PBEsol run on ordered Hf0.25Ti0.75O2 (Cmmm), biaxially strained by +1.5% in the (010) plane finished: lattice parameter a = 6.649 Å, unit cell dimension b = 6.559 Å, lattice parameter c = 6.117 Å, mass density = 5.603 g/cm3, mean NN distance = 1.975 Å, shortest bond length from O to its first coordination sphere = 1.963 Å
PBE run on AgCuCl2 (P3m1), biaxially strained by +1.2% in the (0001) plane finished: lattice parameter a = 3.993 Å, lattice parameter c = 6.839 Å, mass density = 4.261 g/cm3, mean NN distance = 2.410 Å, shortest bond length from Ag to its first coordination sphere = 2.568 Å, largest Ag–ligand distance in the first coordination shell = 2.621 Å
PBE run on Fe4Ni8As5 (C2/m) finished: lattice parameter a = 12.81 Å, unit cell dimension b = 5.138 Å, lattice parameter c = 8.999 Å, lattice parameter β (conventional cell) = 134.4 deg
PBEsol run on RuCo5 (Amm2), biaxially strained by -1.5% in the (100) plane finished: lattice parameter a = 4.028 Å, unit cell dimension b = 2.471 Å, lattice parameter c = 12.77 Å, mass density = 10.34 g/cm3, mean NN distance = 2.419 Å, shortest bond length from Co to its first coordination sphere = 2.379 Å
r2SCAN run on Co2PtNiSi4 (Pm), +1.2% axial strain in the [010] direction finished: lattice parameter a = 5.126 Å, unit cell dimension b = 3.376 Å, lattice parameter c = 5.802 Å, mass density = 8.003 g/cm3, mean NN distance = 2.280 Å, shortest bond length from Ni to its first coordination sphere = 2.325 Å
PBE run on Mg2Cd3HgTe6 (Cm), +2% biaxial strain in the (100) plane finished: lattice parameter a = 19.75 Å, unit cell dimension b = 4.766 Å, lattice parameter c = 9.507 Å, mass density = 5.169 g/cm3, mean NN distance = 2.853 Å, shortest bond length from Te to its first coordination sphere = 2.833 Å
PBEsol run on SiC (Amm2) finished: lattice parameter a = 3.087 Å, unit cell dimension b = 6.287 Å, lattice parameter c = 8.968 Å, mass density = 3.061 g/cm3, mean NN distance = 1.792 Å, shortest bond length from C to its first coordination sphere = 1.639 Å [experiment: SiC (phase not stated): density = 3.22 g/cm³ (true density)]
PBE+U run on Mn2SbNbO7 (Ima2) finished: lattice parameter a = 10.62 Å, unit cell dimension b = 7.300 Å, lattice parameter c = 7.458 Å